{"compound": "TaTiVZrS8", "space_group": "P2/m", "method": "r2SCAN+D3(BJ)", "⟨d⟩ from the Zr site to its 6 NNs [angstrom]": 2.523}
{"compound": "Zr₃O₅", "space_group": "#15", "method": "r²SCAN", "⟨d⟩ from the Zr site to its 6 NNs [angstrom]": 2.173}
{"compound": "ZrMoSn₂S₈", "space_group": "#12", "method": "r²SCAN", "⟨d⟩ from the Zr site to its 6 NNs [angstrom]": 2.574}